DFT results

r²SCAN run on La-Fe-Ga compound La3Fe4Ga4 in I-43m finished: plasma frequency = 0.92 eV, rms Fermi velocity = 1.29 ×10⁵ m/s, resistivity times mean free path = 82.0 ×10⁻¹⁶ Ω m²
r²SCAN run on ordered Mg0.2Zn0.8Ga in C2/m finished: unscreened plasma energy of free electrons = 5.42 eV, least unscreened plasma energy over polarisations = 4.67 eV, lowest plasmon = 13.23 eV, plasmonic quality −ε1/ε2 at 633 nm = 0.51, sunlight absorbed by an opaque piece = 25 %, daylight through a 10 nm film = 9 %
r²SCAN+rVV10 run on C2 Ca1 O6 Tl2 in R-3m finished: hole mass (in the ab plane) = 2.3 m_e, hole mass (along c) = 28 m_e
r²SCAN run on vanadium manganese germanide VMnGe in Pnma finished: log moment slope with log volume = 2.26, hydrostatic bulk modulus = 88.7 GPa
r²SCAN run on Mg-Ni-Al compound MgNi4Al8 in I4/mmm finished: colour CIELAB (L*) = 78, colour CIELAB (a*) = -1, colour CIELAB (b*) = -4, colour CIELAB (C*) = 4
r²SCAN+U run on Cl6 Fe1 Ge1 Na2 in P1 finished: hole mass (at 5° from b) = 3.5 m_e, hole mass (at 5° from [10−1]) = 4.4 m_e, hole mass (at 4° from [1−11]) = 46 m_e
r²SCAN+U run on barium iron ruthenium oxide Ba4FeRuO8 in Cmmm finished: electron density of states mass = 7.4 m_e, effective density of conduction states at 300 K = 5e+20 per cm³, distance to the next conduction band of its spin = 0.18 eV, hole mass = 5.8 m_e, hole density of states mass = 6.5 m_e, effective density of valence states at 300 K = 4.2e+20 per cm³
r²SCAN run on P5 Sc6 Se1 in C2/m finished: plasma frequency = 3.48 eV, rms Fermi velocity = 7.13 ×10⁵ m/s, resistivity times mean free path = 29.4 ×10⁻¹⁶ Ω m², lowest plasma frequency = 3.41 eV, highest plasma frequency = 3.56 eV, resistivity times mean free path along best axis = 27.7 ×10⁻¹⁶ Ω m²